DFT results

Task: estimate the LAK result for CrSn2 (P6222).
Answer: net magnetization 1.23 Bohr magnetons per atom

Q: What does B1WC give for AsSbSeTe2 (R3m, #160) (remark: doubtful)?
A: The computed E_g^dir is 0.468 eV.

Q: What does HSE03 give for Hf8Ru3Pd (P4/mmm, #123)?
A: The mean atomic volume is 18.8 A^3/atom.

Q: What does PET-OMat-S (machine-learned potential) give for PbSn2Be2Te5 (I4mm, #107)?
A: The E_f is -0.04 eV/atom.

Task: estimate the DFT-HSE06 result for YN2 (Fm-3m).
Answer: E_f 0.76 eV/atom

Q: What does DD-r2SCANH give for ZrTiPd2Si2 (R3m) (+0.8% biaxial strain in the (11-20) plane)?
A: The computed E_g^dir is 1.577 eV and the median photon energy of the optical transitions is 3.113 eV.

Task: estimate the DFT-PBEsol result for Zr4ZnCdO (P-1).
Answer: E_f -0.91 eV/atom

In experiments on CaSnS3 (orthorhombic, Pnma), the band gap is 1.72 eV (film).
Task: estimate the DFT-HSE06 result for CaSnS3 (Cmcm, #63).
Answer: computed bandgap 1.39 eV

Task: estimate the SevenNet-0 (machine-learned potential) result for Li2SnGeO4 (Cm, #8).
Answer: E_f -1.77 eV/atom

Q: What does SevenNet-l3i5+D3(BJ) (machine-learned potential) give for Ga2Al5P7 (R3m, #160) (uniaxial strain ε = -1% along [11-20])?
A: The mean atomic volume is 20.1 A^3/atom.

Task: estimate the mBEEF result for high-pressure clinoenstatite (MgSiO3) (C2/c, #15) ((100) plane strained biaxially by +2%) (remark: doubtful).
Answer: strong-absorption onset (α = 10 μm⁻¹) 7.452 eV

Q: What does DFT-r2SCAN give for FeRh4ZnCd2 (P4/mmm, #123) (in the FeRh4ZnIn2 lattice)?
A: The D(E) averaged from about 0.2 eV below to about 0.2 eV above E_F is 0.565 states/eV per atom, the DOS spin polarization near E_F is -18.19 %, the largest on-site spin moment is 3.530 Bohr magnetons and the orbital magnetic moment μ_L of the most magnetic species is 0.072 Bohr magnetons.

Task: estimate the rMS-RPBEl result for VGa2 (P6222, #180).
Answer: D(E) averaged from about 0.2 eV below to about 0.2 eV above E_F 0.790 states/eV per atom

Task: estimate the DFT-PBEsol result for MnFe3Al4 (P4/mmm).
Answer: frequency of the lowest Γ-point optical mode (negative values denote imaginary frequencies) 135.0 cm-1

Q: What does DFT-HSE06 give for RbCdInI4Br2 (C2)?
A: The lattice parameter along the a axis is 7.321 Å, the b is 13.18 Å, the unit cell dimension c is 8.097 Å, the density is 4.178 g/cc, the avg. NN distance r_NN is 2.900 Å and the β angle of the conventional unit cell is 94.27 degrees.

Task: estimate the DFT-PBEsol result for Ce2CuO4 (I4/mmm, #139).
Answer: D(E) averaged from about 0.2 eV below to about 0.2 eV above E_F 1.340 states/eV per atom, DOS spin polarization near E_F 80.90 % and largest on-site spin moment 0.568 Bohr magnetons